| crystal | space group | system | functional | remark | result | observed |
|---|---|---|---|---|---|---|
| Li3IrO4 | P-1 | neutral Ir-on-Li antisite (site 2 of 2), 32-atom cell | MGGAC | - | calculated largest Eg near the Fermi energy 1.089 eV; calculated E_gap (HOMO-LUMO) 0.000 eV | - |
| Zn2Cl3Br | Pmm2 | Se substituting for Cl (site 3 of 3), 1 in 12 | r2SCAN+D4 | - | net spin magnetisation per cell 1 μ_B; max. atomic spin moment ms 0.540 μ_B | - |
| V2Ta3Nb2C7 | R3m, #160 | O on the C site (site 3 of 7), 14.3% O-doped | DFT-r2SCAN | - | unit-cell parameter a 3.117 angstrom; lattice constant c 53.47 angstrom; ⟨d⟩ from the doped site to its 6 NNs 2.347 angstrom; volumetric strain based on volume per atom 1.359 % | - |
| stannite Cu2ZnGeTe4 | - | Sn on the Cu site, on 1 of 8 sublattice sites | DFT-PBEsol | doubtful | substitution energy 1.27 eV | - |
| K4AgAuP2 | C2/m, #12 | neutral native Au interstitial, 32-atom supercell, referenced to the pure elements | DFT-r2SCAN | doubtful | formation energy 1.53 eV | - |
| SrAg2Al2 | P4/nmm | (110) surface, 8.8 Å film | DFT-HSE06 | - | near-Fermi-level density of states (DOS, window half-width ≈ 0.2 eV) 0.412 states/eV per atom | - |
| TaNb6MoC4 | P3m1, #156 | neutral N interstitial defect, 48-atom supercell, referenced to the pure elements | DFT-r2SCAN | - | formation energy -2.33 eV | - |
| ZrRuAl | P31m, #157 | Zn on the Al site, on 1 of 9 sublattice sites | PET-OMAD-S (machine-learned potential) | - | substitution energy 0.68 eV | - |
| Sn5Ge4Si3 | P3m1, #156 | Mn on the Si site (next to 3 Ge and 1 Sn), on 1 of 9 sublattice sites | DFT-HSE06 | - | calculated E_gap (HOMO-LUMO) 0.000 eV; max. atomic spin moment ms 4.353 μ_B | - |
| ordered SrAg2Sb0.5As1.5 | P-4m2, #115 | - | OFR2 | - | near-Fermi-level density of states (DOS, window half-width ≈ 0.4 eV) 0.249 states/eV per atom | - |
| Ta4CoP | P4/mcc, #124 | C on the P site, on 1 of 4 sublattice sites | r2SCAN+rVV10 | - | near-Fermi-level density of states (DOS, window half-width ≈ 0.4 eV) 0.682 states/eV per atom | - |
| CaZnAs(010) slab | C2/m, #12 | thickness t = 12.6 Å | SG4 | - | E_vac − E_CBM 2.80 eV | - |
| Mg2SeTe | P4/mmm | (110) surface, 14.3 Å film | HSEsol | - | ionisation energy 5.65 eV | - |
| LaRuSn3(100) slab | I4mm, #107 | thickness t = 7.1 Å | optPBE-vdW | - | electron work function 4.20 eV | - |
| Ti5Al2N3 | R-3m, #166 | neutral Al antisite on the N site (site 1 of 2), 40-atom supercell, referenced to the pure elements | PET-OMat-S (machine-learned potential) | - | formation energy 8.11 eV | - |
| RbTlI2 | R3m, #160 | - | vdW-DF-cx | - | calculated bandgap 2.91 eV | - |
| Br4ICl3 | Imm2, #44 | - | PBEsol+D3(BJ) | doubtful | hole effective mass (harmonic mean over directions) 1.486 m0 | - |
| Mg9AlPd4Cu2 | Cm, #8 | middle pair | DFT-HSE06 | doubtful: it includes the strain energy of another functional's geometry | pair association energy (negative favors association) 0.009 eV | - |
| MgSc2CSb | P2/m, #10 | Cl on the C site, on 1 of 6 sublattice sites | vdW-DF-C09 | - | near-Fermi-level density of states (DOS, window half-width ≈ 0.4 eV) 0.620 states/eV per atom | - |
| CoSi | C2/m, #12 | - | DFT-HSE06 | doubtful: it includes the strain energy of another functional's geometry | ΔEf -0.23 eV per atom | CoSi (P213): formation enthalpy = -100 kJ/mol (298 K) |
| stillwellite-type PbBPO5 | - | neutral native P interstitial, 24-site supercell | optB86b-vdW | doubtful | calculated largest Eg near the Fermi energy 1.046 eV | - |
| AuO(110) slab | I41/a, #88 | thickness t = 9.6 Å | DFT-PBEsol | - | E_vac − E_CBM 6.21 eV | - |
| KSnFI2 | P21/m, #11 | two-dimensional crystal, number of layers: 2 | HISS | doubtful | CBM effective mass 0.40 m0 | - |
| NbIr | - | (101) slab, slab thickness of about 9 Å | PBEsol+DMFT | - | highest long-lived on-site d-electron moment in the paramagnetic (PM) phase 0.118 μ_B; max. d-shell μ_inst 1.748 μ_B; quasiparticle mass enhancement 1/Z 1.078 | - |
| BaNb2O6 | C2/m, #12 | - | DFT (LDA) | - | CBM effective mass 1.03 m0 | - |
| HPbOI | C2/m, #12 | two-dimensional crystal, number of layers: 2 | DFT-HSE06 | - | calculated lowest direct bandgap 3.000 eV | - |
| ordered Zr3Ga0.5Al0.5 | P-6m2, #187 | neutral Zr vacancy defect (site 1 of 2), 24-site supercell | rev-vdW-DF2 | - | near-Fermi-level density of states (DOS, window half-width ≈ 0.4 eV) 0.967 states/eV per atom | - |
| ordered Ge0.5Si4.5C | Pmm2, #25 | Pb on the Si site (site 2 of 9), on 1 of 36 sublattice sites | DFT-PBEsol | - | substitution energy 2.02 eV | - |
| CaPtGa2(010) slab | Cmcm, #63 | thickness t = 5.0 Å | DFT-r2SCAN | - | calculated bandgap 0.00 eV | - |
| post-titanite CaGe2O5 | - | vanadium on the Ge site (6-fold site), on 1 of 8 sublattice sites | r2SCAN+rVV10 | - | substitution energy -2.44 eV | - |
| Mg2Sc6C | Fm-3m, #225 | neutral Mg vacancy defect, 36-atom supercell, referenced to the pure elements | DFT-HSE06 | doubtful: it includes the strain energy of another functional's geometry | formation energy 2.56 eV | - |
| Mo2NiPd11Zn2 | I4/mmm, #139 | - | PET-OMat-S (machine-learned potential) | - | bulk elastic modulus 169 GPa | - |